Within PBE+D3(BJ), SeS (P1) (P1 order with 67% unlike pairs) is found to have a relative energy vs. the C2 ordering with 100% heteroatomic pairs of -9.584 meV/atom.
LaScHf2O7 (Immm) (C2 order with 67% unlike pairs) was studied in revPBE (remark: doubtful: it includes the strain energy of another functional's geometry), where its relative energy vs. the C2 ordering with 100% heteroatomic pairs equals -3.752 meV/atom.